DFT results

* freestanding (110)-oriented rutile SnO2 (P42/mnm) film 2 cation layers thick, bare: LDA on r2SCAN+rVV10 geometries (remark: not checked against measurements) surface formation energy (mean of both faces) 1.24 J/m2, relative energy with respect to the bulk rutile phase (P42/mnm) 833.0 meV per cation, absolute electrostatic potential energy difference between the vacuum regions on either side of the slab 0.00 eV